Within r2SCAN+rVV10, Hf0.5Zr0.5O2 (polar orthorhombic Pca2₁) doped with Ca on 9.38% of the cation sublattice and charge-balanced by vacancies on 4.69% of O sites (unstressed, disorder represented by a single Zr15Hf14Ca3O61 quasirandom cell) (remark: a more distorted form of the stress-free polar phase is lower) is found to have an average AIM (Bader) charge of Ca of 1.58 e, an average AIM (Bader) charge of Hf of 2.72 e, an average AIM (Bader) charge of Zr of 2.68 e and an average AIM (Bader) charge of O of -1.36 e.

an unsupported 8-cation-layer slab model of the (0001) surface of α-Al2O3 (corundum, R-3c) (indices for (a, b, c) = (4.8, 4.8, 13.0) Å, 2 H2O(ads) per 20 Å² on each side) was studied in r2SCAN+rVV10 (remark: not checked against measurements), where its ⟨M–O⟩ bond length of 3-coordinated surface O atoms equals 1.80 Å, its avg. Bader charge of surface O (CN = 3) equals -1.65 e, its average bond length d_avg between surface OH and its 1 coordinating cation equals 1.75 Å, its average net charge from Bader analysis of surface OH coordinated to 1 metal center equals -0.80 e, its mean cation–OH bond distance for 3-fold coordinated OH at the surface equals 1.93 Å and its mean Bader charge of surface μ_3-OH equals -0.90 e.

Hf0.5Zr0.5O2, tetragonal, S.G. P42/nmc, 6.25% of cation sites occupied by Ti (epitaxially strained to the (111) plane of the polar phase at 0% biaxial strain, in its own lowest-energy orientation, single Hf15Zr15Ti2O64 SQS) was studied in r2SCAN meta-GGA (remark: the same calculation in r2SCAN+rVV10 missed its lab check; the tetragonal cell is distorted, and is tetragonal only on average), where its mean static dielectric constant at fixed strain equals 42.5, its out-of-plane static dielectric constant (constant strain, fourfold axis ~55° from the surface normal) equals 35.4, its ε_min^S (static, smallest principal value) equals 18.9, its middle principal static relative permittivity at fixed strain equals 40.9 and its largest eigenvalue of the static dielectric tensor at fixed strain equals 67.7.

Within DD-PBE0 + transition-state theory with r2SCAN prefactors, oxygen vacancy in amorphous In–Ga–Zn–O (In:Ga:Zn = 5:1:6) (number of atoms: 162, sample index: 2) (remark: a learned potential made the glass; not checked against measurements; corrected for the glass's own relaxation) is found to have a diffusion activation energy of the defect (charge state +2, 100–400 °C) of 1.54 eV and a log10 of the pre-exponential factor of the diffusion coefficient in cm²/s, q = +2, from 100 to 400 °C of 0.0.

Within transition-state theory on r2SCAN+rVV10, the reaction Mo(NMe2)4 → C8H23MoN4* + H* (by C-H scission, on the surface's metal atoms; Mo(NMe2)4 = tetrakis(dimethylamido)molybdenum) at a full inhibitor layer of butanethiol (bound by BuSH → C4H9S* + ½ H2; 5.6 per nm²) on clean TiN(100) (1.78 nm² periodic slab, gas held at 10 Pa) (remark: not checked against measurements; from a constrained structure, not a true saddle; its electronic state is in doubt; the reference layer relaxed to a lower form; with estimated vibrations) is found to have a kB T² d ln k/dT for the reaction from the adsorbed state at 250 °C of 6.12 eV, a log10 of the forward prefactor in s⁻¹ at 250 °C, with the adsorbed state as the initial state of 8.0, a lg(k/s⁻¹) for the reaction starting from the adsorbed state, 250 °C of -50.9 and a log10 of the reaction probability at 250 °C of -65.0.

Within PBEsol ΔSCF on r2SCAN geometries, an N atom (bonded to 6 Ti at 2.02 to 2.16 Å; 3.4 Å from the defect's centre; 2.1 Å into the electrode from the electrode's outer plane) at interstitial H (3.1 Å into the electrode from the electrode's outer plane) in a stack of metal-insulator-metal stack of monoclinic (010) HfO2 with (001) TiN electrodes (remark: atoms' shifts narrowly missed their lab check; one small model of the interface; the stack has a lower, rebuilt form) is found to have a N 1s binding energy shift with respect to the same atom without the defect of -0.04 eV, a N 1s chemical shift due to initial-state effects, relative to the same atom in the defect-free system of -0.04 eV and a final-state relaxation contribution to the N 1s BE shift vs. the same atom with no defect of 0.00 eV.

Within r2SCAN with HSE06 band edges, Si on the C site (Si_C) in boron carbide (B4C) (Cm) (2a site, CN = 6 (B), d_avg = 1.74 Å) is found to have an only thermodynamically stable charge state of 0.00 e.

one F atom replacing one O atom in amorphous In-Ga-Zn oxide (In:Ga:Zn atomic ratio 1:3:6) (O site originally coordinated by Ga (1.83 Å) and three Zn (1.94, 1.94 and 2.40 Å)) was studied in r2SCAN meta-GGA (remark: a learned potential made the glass; not checked against measurements; one site in one model; in a larger cell the conduction band may take its electrons), where its Ec − ε(+/-) equals -0.87 eV.

the gas-phase ion-pair formation e⁻ + Ir(CO)3(NO) → Ir(CO)3⁻ + NO⁺ + e⁻ was studied in r2SCAN-D4//ωB97X-D3(BJ) (remark: not checked against measurements), where its thermodynamic threshold (T = 0 K) equals 9.25 eV.

Within rev-vdW-DF2, MeSO3H adsorbed on bare RuO2(110) (coverage 0.85 per nm², reacted: split into CH3SO3 (on Ru) and H (on O), 1 O-H bond opened) (remark: the same calculation in r2SCAN+rVV10 missed its lab check) is found to have an adsorption energy with surface reaction, referenced to the gas-phase molecule (exothermic negative) of -3.00 eV.

An N atom (bonded to 2 C and Ta; one of 3 alike) of intact adsorbed Ta(NMe2)5 on bare RuAl(110) (coverage 1.00 per nm²) was studied in PBEsol ΔSCF on r2SCAN+rVV10 geometries (remark: its lab check passed, but had no case like this; at best metastable, as a reacted form is lower), where its N 1s core-electron binding energy (CEBE) from EF on a scale anchored to one measured line equals 398.07 eV.

Within DD-PBE0 on HSE06 geometries, a vacancy of Ge in rutile GeO2 (P42/mnm) (charge -2, spin 1, about Ci symmetry, nucleus: O with 2 Ge at 1.90 Å, with the most spin, mean of 2 alike) is found to have a ¹⁷O isotropic hyperfine coupling constant of -28.0 MHz, a ¹⁷O dipolar hyperfine coupling T (A∥ = a_iso + 2T) of -66.5 MHz and a Voronoi spin population of the atom of 0.880 electrons.